Calculated properties

At the r2SCAN level, D019 WCo3 (space group P6_3/mmc) shows a mean linear thermal expansivity at 100 K of 4.7 ppm/K, a mean linear thermal expansivity at 200 K of 7.8 ppm/K, a mean linear thermal expansivity at room temperature of 8.7 ppm/K, a mean linear thermal expansivity at 400 K of 9.1 ppm/K, a mean linear thermal expansivity at 500 K of 9.3 ppm/K and a mean linear thermal expansivity at 700 K of 9.4 ppm/K.

According to r2SCAN, MoB (space group I41/amd) has a mean linear thermal expansivity at 100 K of 2.1 ppm/K, a mean linear thermal expansivity at 200 K of 4.3 ppm/K, a mean linear thermal expansivity at room temperature of 5.5 ppm/K, a mean linear thermal expansivity at 400 K of 6.2 ppm/K, a mean linear thermal expansivity at 500 K of 6.6 ppm/K and a mean linear thermal expansivity at 700 K of 7.0 ppm/K.

At the r2SCAN level, beta-zinc diphosphide shows a mean linear thermal expansivity at 100 K of 2.6 ppm/K, a mean linear thermal expansivity at 200 K of 5.7 ppm/K, a mean linear thermal expansivity at room temperature of 7.0 ppm/K, a mean linear thermal expansivity at 400 K of 7.6 ppm/K, a mean linear thermal expansivity at 500 K of 7.9 ppm/K and a mean linear thermal expansivity at 700 K of 8.1 ppm/K.

At the r2SCAN level, AlTi4N3 (space group P6_3/mmc) shows a mean linear thermal expansivity at 200 K of 5.5 ppm/K, a mean linear thermal expansivity at room temperature of 7.2 ppm/K, a mean linear thermal expansivity at 400 K of 8.0 ppm/K, a mean linear thermal expansivity at 500 K of 8.5 ppm/K, a mean linear thermal expansivity at 700 K of 9.0 ppm/K and a mean linear thermal expansivity at 1000 K of 9.3 ppm/K. Measurements on AlTi4N3 (P63/mmc) find a linear thermal expansion coefficient of 9.7 10⁻⁶/K (dilatometry).

At the r2SCAN level, Ni2In3 (space group P-3m1) shows a mean linear thermal expansivity at 1000 K of 15.1 ppm/K.

At the r2SCAN level, Ca4IrO6 (space group R-3c) shows a mean linear thermal expansivity at 100 K of 6.2 ppm/K, a mean linear thermal expansivity at 200 K of 10.9 ppm/K, a mean linear thermal expansivity at room temperature of 12.7 ppm/K, a mean linear thermal expansivity at 400 K of 13.6 ppm/K, a mean linear thermal expansivity at 500 K of 14.0 ppm/K and a mean linear thermal expansivity at 700 K of 14.4 ppm/K.

According to r2SCAN, LuAG (space group Ia-3d) has a mean linear thermal expansivity at 1000 K of 8.8 ppm/K and a mean linear thermal expansivity at 1300 K of 8.9 ppm/K.

At the r²SCAN+rVV10 level, Bi3Se4 (space group R-3m) shows a mean linear thermal expansivity at 100 K of 16.8 ppm/K, a mean linear thermal expansivity at 200 K of 18.5 ppm/K and a mean linear thermal expansivity at room temperature of 18.8 ppm/K.

According to r2SCAN, ScNiGa2 (space group Cmcm) has a mean linear thermal expansivity at 1000 K of 13.3 ppm/K.

At the r²SCAN+rVV10 level, 1T-tin diselenide (space group P-3m1) shows a mean linear thermal expansivity at 1000 K of 11.3 ppm/K and a mean linear thermal expansivity at 1300 K of 11.3 ppm/K.

According to r2SCAN, orthorhombic MgSiN2 (space group Pna21) has a mean linear thermal expansivity at 1000 K of 6.6 ppm/K and a mean linear thermal expansivity at 1300 K of 6.7 ppm/K.

According to r2SCAN, WC-type ruthenium monoboride has a mean linear thermal expansivity at 1000 K of 7.1 ppm/K and a mean linear thermal expansivity at 1300 K of 7.3 ppm/K.